1. inward diffusion of P at the Si-terminated C54-TiSi2(111) surface, axes a < b < c, 1.5 P atoms/nm², from its most stable site up to 2.15 Å deep to that 2.15 to 4.3 Å deep: r2SCAN+rVV10 on rescaled rev-vdW-DF2 geometries (remark: not checked against measurements; the clean surface is partly reconstructed; a host atom moved far off its site; metastable, as a structure with a displaced host atom lies over 1 eV lower; the saddle leads to a state with a displaced host atom; not the effective barrier, as the route passes a lower minimum that would trap the atom) saddle-point energy relative to the initial site, ZPE not included 1.13 eV